{"formula": "aqueous SiH3-Br + OH⁻ reaction (Si-Br bond broken)", "case": "3 more waters included explicitly, 1 mol dm⁻³ etchant, proceeds directly with no adduct", "xc": "ωB97M-V/C-PCM//B3LYP-D4", "remark": "this method missed its lab check; the change with temperature is unreliable; rough, as its top isn't a saddle", "lg(k/s⁻¹) per bond from Eyring theory at 80 °C and c(etchant) = 1 mol/L": 6.8}
{"formula": "gas-phase reaction WO2(NEt2)2 → WO2(NEt2) + NEt2", "xc": "ωB97M-V//PBE0-D3(BJ)", "remark": "not checked against measurements", "reaction enthalpy for bond cleavage at 298 K [kJ mol⁻¹]": 360.6, "reaction free energy at 298 K and 1 bar [kJ mol⁻¹]": 298, "reaction free energy at 500 K and 1 bar [kJ mol⁻¹]": 254, "reaction free energy at 700 K and 1 bar [kJ mol⁻¹]": 211}
{"formula": "gas-phase dissociative ionization e⁻ + HfEtCl2 → HfCl2 + C2H5⁺ + 2 e⁻", "xc": "ωB97M-V//ωB97X-D3(BJ)", "remark": "not checked against measurements", "0 K thermochemical threshold energy [eV]": 10.78}
{"formula": "neutral N atom interacting with a neutral K atom in vacuum", "case": "lowest electronic state found, unrestricted calculation", "xc": "scalar-relativistic ωB97M-V", "remark": "unlike r2SCAN's", "excess of α over β electrons at an interatomic distance of 0.15 Å": 0.00, "excess of α over β electrons at an interatomic distance of 0.2 Å": 0.00, "excess of α over β electrons at an interatomic distance of 0.25 Å": 0.00, "excess of α over β electrons at an interatomic distance of 0.3 Å": 0.00}
{"formula": "Ta(HN(CH3)2)(N(CH3)2)3(NH) adsorbed on N-terminated ε-TaN(10-11)", "xc": "rev-vdW-DF2", "nearest surface N distance from adsorbate Ta [Å]": 2.09, "shortest bond between an Ta atom of the adsorbate and an Ta atom of the surface [Å]": 3.11, "nearest surface Ta distance from adsorbate N [Å]": 2.15, "maximum Ta-N bond length within the adsorbate [Å]": 2.51, "maximum C-N bond length within the adsorbate [Å]": 1.49}
{"formula": "the gas-phase dissociative electron attachment e⁻ + SnHI → SnI⁻ + H", "xc": "ωB97M-V//ωB97X-D3(BJ)", "remark": "not checked against measurements", "0 K thermochemical threshold energy [eV]": 0.99}
{"formula": "indium monophosphide (InP)", "sg": "F-43m", "case": "ordered alloy formed by replacing 1 out of every 8 P atoms with C, F-43m In8P7C simulation cell, zero net charge", "xc": "RPBE", "mean a-axis lattice parameter in terms of the host cell [Å]": 5.908}
{"formula": "dissociation of adsorbed CH3C(CH2)NH2 into adsorbed CH3C(CH)NH2 and H on the Al/Ni-terminated NiAl(110) surface", "xc": "r2SCAN+rVV10//rev-vdW-DF2", "remark": "not checked against measurements", "reaction energy at infinite separation of the adsorbed species [eV]": -0.20}
{"formula": "(110)-oriented 180° domain boundary in polar orthorhombic ZrO2, space group Pca2_1", "case": "with the tetragonal pattern kept and the polar layers in register", "xc": "HSE06 on r2SCAN+rVV10 geometries", "remark": "not checked against measurements", "γDW [mJ/m²]": 254.5, "barrier for the whole wall to move one step with oxygen crossing the cation plane [mJ/m²]": 666.7}
{"formula": "ZrO2 in the tetragonal P42/nmc structure with Er replacing 6.25% of the cations, charge-balanced by vacancies on 1.56% of the O sites", "case": "-2% biaxial strain relative to the polar phase's (111) plane, lowest-energy orientation for this phase, one Zr30Er2O63 SQS cell", "xc": "PBEsol", "remark": "not checked against measurements", "smallest pseudocubic lattice constant [Å]": 5.066, "intermediate-length cell edge in the pseudocubic setting [Å]": 5.075, "longest cell edge in the pseudocubic setting [Å]": 5.174}
{"formula": "amorphous In-Ga-Zn-O (In:Ga:Zn = 2:1:2)", "case": "Ga atom (bonded to 5 O; 3.33 Å from the defect) at interstitial H (charge +1; as a hydroxyl; nearest metals Ga at 2.3 Å, Ga at 2.3 Å, Zn at 2.7 Å, In at 2.8 Å and Zn at 3.0 Å)", "xc": "r²SCAN", "remark": "not checked against measurements; a learned potential made the glass; without the cell's charged background, about 0.2 eV higher per unit of positive charge; with the core hole its sign may differ", "initial-state Ga 1s core-level binding energy shift relative to the Ga average in the defect-free film [eV]": 0.05, "change in the atom's initial-state Ga 1s binding energy on introducing the defect [eV]": 0.07}
{"formula": "amorphous-phase Ga2O3", "case": "O atom (bonded to 3 Ga; 3.36 Å from the defect) at interstitial H (charge +1; as a hydroxyl; nearest metals Ga at 2.3 Å, Ga at 2.4 Å, Ga at 2.5 Å, Ga at 2.7 Å and Ga at 3.1 Å)", "xc": "r²SCAN", "remark": "such values missed their lab check; a learned potential made the glass", "¹⁷O QCC (C_Q) [MHz]": 6.19, "quadrupole asymmetry parameter η": 0.45}
{"formula": "reaction RuCp2* → Ru(cyclo[CCHCHCHCH])(Cp)* + H* on Ru/Si-terminated CsCl-type RuSi(110)", "xc": "optB88-vdW//rev-vdW-DF2", "remark": "the same calculation in rev-vdW-DF2 missed its lab check; the barrier may be too low, as DFT didn't follow the whole path", "reaction barrier measured from the adsorbed reactant [eV]": 0.39, "transition-state energy relative to the gas-phase reactant [eV]": -0.27}
{"formula": "aqueous cleavage of the Si-Si bond of Si(SiH3)(CH3)(OH)-SiH3 (a cluster model of silicon with carbon) by HF", "case": "1 M etchant, 3 more waters treated explicitly, associative channel", "xc": "B3LYP-D4/C-PCM", "remark": "this method missed its lab check", "ΔG(lower → upper point) at T = 25 °C using the barrier-determining pair from ωB97M-V [kJ mol⁻¹]": 102.0}
{"formula": "Al in place of Hf paired with a vacancy of O at the 180° domain wall on (110) in polar orthorhombic (Pca21) Hf0.5Zr0.5O2", "case": "with the tetragonal pattern reversed and the polar layers in register, cations ordered in planes that alternate along c, charge +1, defect at (0, 0, 0) and (0.25, -0.25, 0.25) of the non-polar parent's cell, 3-fold O site, one defect per 74 Å² of wall, wall moving with oxygen crossing the cation plane", "xc": "LDA on r2SCAN+rVV10 geometries", "remark": "not checked against measurements; depends on the cell's width; an upper bound; uncorrected for its images' field, which can attract the wall", "energy barrier for the DW to step through the point defect, easy direction of motion [eV]": 0.344, "energy barrier for the domain wall to step through the defect in the harder direction [eV]": 0.788, "overall energy barrier for the domain wall to pass the defect, easier direction [eV]": 0.821, "overall energy barrier for the domain wall to pass the defect, harder direction [eV]": 0.821}
{"formula": "gaseous SnBr3⁺", "case": "singlet, cation of: tin tribromide", "xc": "ωB97X-D3(BJ)", "Hirshfeld partial charge on tin [e]": 0.71, "net charge on each Br atom from Hirshfeld population analysis [e]": 0.10}
{"formula": "fluorinated wz-ZnO(10-10), 11.9 F nm⁻²", "case": "ligand transfer F* + Sn(acac)2 → acac* + SnF(acac), which hands acac to a top Zn atom (originally bonded to 4 F and 1 O), 1.34 nm² supercell", "xc": "r2SCAN+rVV10", "remark": "the product has a lower form; the surface is metastable, as it has a lower form", "bond length of the newly formed O–Zn bond in the product state [Å]": 2.00}
{"formula": "[Fe(NH3)6]3+ in water", "case": "spin-1/2 octahedral complex", "xc": "B3LYP-D4/C-PCM with 12 explicit outer waters", "mean Fe–N(ammine) distance [Å]": 2.009, "number of H-bonds donated to outer-shell waters": 11, "number of solute–outer water hydrogen bonds with the solute as acceptor": 0.00}
{"formula": "a 2-atom Ag cluster on Si(111), with one CH3 on each top Si atom", "case": "lowest form found, unreacted with the surface", "xc": "rev-vdW-DF2", "remark": "the same calculation in r2SCAN+rVV10 missed its lab check; may include a change of the surface itself", "island binding energy per atom with respect to well-separated adatoms (> 0 if bound) [eV]": 0.88, "detachment energy of one atom to an isolated adatom [eV]": 1.76, "excess energy per atom relative to the bulk metal [eV]": 1.72, "average binding energy per atom of the supported cluster, free-atom reference (positive = bound) [eV]": 1.04}
{"formula": "aqueous cleavage of the Si-O bond of Si(CH3)3-OSi(CH3)2(OSi(CH3)3) by OH⁻", "case": "1 M etchant, 3 more waters treated explicitly, associative channel", "xc": "ωB97M-V/SMD//B3LYP-D4", "remark": "this method missed its lab check", "in vacuo electronic energy contribution to the free energy of activation at 25 °C [kJ mol⁻¹]": -59.2, "implicit solvation contribution to the free energy barrier at 25 °C [kJ mol⁻¹]": 68.8, "ZPE contribution to ΔG‡ at 25 °C [kJ mol⁻¹]": 15.0, "thermal enthalpy part of the Gibbs energy barrier at 25 °C [kJ mol⁻¹]": -3.0, "entropy correction (-TΔS) to the Gibbs activation energy at 25 °C [kJ mol⁻¹]": 62.0}
{"formula": "amorphous In-Ga-Zn oxide (In:Ga:Zn = 1:3:2)", "case": "In atom (bonded to 5 O; 2.76 Å from the defect) at interstitial H (charge -1; as a hydroxyl; nearest metals Ga at 2.4 Å, In at 2.7 Å, In at 2.8 Å, Ga at 3.1 Å and Zn at 3.4 Å)", "xc": "HSE06 on r2SCAN geometries", "remark": "such values missed their lab check, which had only other elements; a learned potential made the glass; metals trap two of the electrons, and in HSE06 such forms are almost never as stable as charge +1; the sign means little, as η is near 1", "¹¹⁵In C_Q [MHz]": 145}
{"formula": "electron-induced dipolar dissociation of gaseous RhOF2 into O⁻ and RhF2⁺", "xc": "CCSD(T)//ωB97X-D3(BJ)", "remark": "not checked against measurements; some of this molecule's thresholds have a large triples correction", "0 K thermochemical threshold energy [eV]": 12.70}
{"formula": "a 4-layer stack of WSe2 in AbA BcB CbC BcB stacking", "case": "sites lettered from the bottom, anions in capitals", "xc": "rev-vdW-DF2 with spin-orbit coupling", "remark": "not checked against measurements", "CBM weight on layer 1 from the bottom [%]": 30, "CBM weight on layer 2 from the bottom [%]": 42, "CBM weight on layer 3 from the bottom [%]": 18, "CBM weight on layer 4 from the bottom [%]": 10}
{"formula": "neutral Sb atom interacting with a neutral I atom in vacuum", "case": "state: lowest found, energy reference: free atoms", "xc": "scalar-relativistic Hartree-Fock", "remark": "not checked against measurements", "interatomic potential at 1.4 Å [eV]": 66.99, "interatomic potential at 1.5 Å [eV]": 46.59, "interatomic potential at 1.6 Å [eV]": 32.24, "interatomic potential at 1.8 Å [eV]": 14.71, "interatomic potential at 2 Å [eV]": 5.869, "interatomic potential at 2.2 Å [eV]": 1.591}
{"formula": "ruthenium monoaluminide (RuAl)", "sg": "Pm-3m", "case": "niobium substitutional on aluminum (Nb_Al)", "xc": "RPBE + defect scattering theory", "remark": "not checked against measurements", "dρ_0/dc (c → 0) [μΩ cm per at.%]": 4.25}
{"formula": "tellurium-doped Hf0.5Zr0.5O2 in the polar Pca2_1 phase, Te on 3.12% of cation sites", "case": "fully relaxed, one Zr16Hf15TeO64 SQS, uniform shift-across (SA) switching path through Pbcm, O passing through the cation planes", "xc": "HSE06 on r2SCAN+rVV10 geometries", "calculated bandgap energy (at the transition state) [eV]": 4.63}
{"formula": "near-surface N out-diffusion in Rh(111)", "case": "surface coverage of 5.3 N atoms per nm², 3 per supercell, most weakly adsorbed atom going from its most favorable site no deeper than 2.15 Å to its most favorable surface site, the rest left on the surface", "xc": "BEEF-vdW on rescaled rev-vdW-DF2 geometries", "remark": "not checked against measurements", "overall energy barrier without zero-point correction [eV]": 0.51}
{"formula": "amorphous SiO2 with 4.1 OH per nm²", "case": "surface Si atom (bonded to H and 3 O; 1.2 Å below the adsorbate-free surface's top heavy atom) beside reacted AlHMe2 (split into C2H6Al (on O) and H (on Si)), coverage 0.69 per nm²", "xc": "HSE06 ΔSCF on r2SCAN+rVV10 geometries", "remark": "its lab check passed, but had no case like this; one small patch, and a learned potential made the glass; the surface is metastable, as it has a lower form; other products may be lower", "EB(Si 2p3/2) (adsorbate-free surface E_vac = 0, calibrated to one experimental line) [eV]": 108.52, "ΔBE(Si 2p3/2) vs. the substrate peak [eV]": -0.39}
{"formula": "electron-attachment-induced cleavage of vapor-phase SnHBr into neutral SnH and the atomic bromine anion", "xc": "CCSD(T)//ωB97X-D3(BJ)", "remark": "not checked against measurements", "0 K thermochemical threshold energy [eV]": 0.00}
{"formula": "zinc-blende SiGe", "sg": "F-43m", "case": "Cr on Si's site, an ordered alloy, net spin 2 μB at charge 0 and 3 μB at charge -1", "xc": "HISS", "remark": "may be a broken-symmetry spin state", "configuration coordinate displacement ΔQ for the 0/-1 transition [amu^½ Å]": 2.61, "maximum ionic displacement between the 0 and -1 charge states [Å]": 0.14}
{"formula": "gas-phase dissociative electron attachment e⁻ + SiCl3(NMe2) → SiCl2(NMe2) + Cl⁻", "xc": "B2GP-PLYP-D3(BJ)//ωB97X-D3(BJ)", "remark": "not checked against measurements", "0 K thermochemical threshold energy [eV]": 1.15}
{"formula": "gas-phase ion-pair formation e⁻ + ZrF4(NHMe2) → ZrF4⁻ + HNMe2⁺ + e⁻", "xc": "PBE0-D3(BJ)//ωB97X-D3(BJ)", "remark": "not checked against measurements", "0 K thermochemical threshold energy [eV]": 8.57}